Simulation summary

formula  space group  functional  result
CsNbMoO6  Ima2  r²SCAN  mass per unit volume 4.83 g/cm^3; formation energy ΔEcp relative to the most competing phases -24 meV per atom; cohesive energy 5.84 eV per atom
ordered ScMg1.5Cd1.5  R3m  PBEsol  net spin moment 0.00 μ_B/atom
NaZn3BO5  P1  r²SCAN  mass per unit volume 4.88 g/cm^3; formation energy ΔEcp relative to the most competing phases 98 meV per atom; cohesive energy 4.45 eV per atom
HgI3  Pmmn  r2SCAN+D4  minimum plasma frequency over polarization directions 0.01 eV; negative of the ratio of the real to the imaginary part of the permittivity at 633 nm 0.00; R(633 nm) 11 %; solar absorptance of a flat surface 60 %
Pb3Sb2Te6  P2/m  r2SCAN+rVV10  min. optical phonon freq. 31 cm⁻¹; max. Gamma-point phonon frequency (incl. LO/TO splitting) 147 cm⁻¹
La2RuAl  Fm-3m  PBEsol  mean atomic volume 23.8 Å³ per atom
Li4CeGe2  R-3m  r2SCAN+rVV10  mean atomic volume 18.3 Å³ per atom
TaPt2  Immm  r2SCAN+rVV10  heat of formation -0.81 eV per atom